Calculated properties

According to HSE, tungsten in an interstitial position (W_i) in m-hafnia (charge -1, spin 1/2, about C1 symmetry, nucleus: O with 4 Hf at 2.15 to 2.26 Å, 3.03 Å from the atom with the most spin) has an isotropic ¹⁷O hyperfine coupling a of -43.4 MHz, an axial ¹⁷O hyperfine coupling b (A∥ = a + 2b) of -6.60 MHz, a quadrupole coupling eQVzz/h of ¹⁷O of -0.62 MHz, a field-gradient asymmetry η of 0.46, a net spin on the atom (in its Voronoi cell) of 0.070 electrons and a net s spin on the atom (in its PAW sphere) of 0.005 electrons.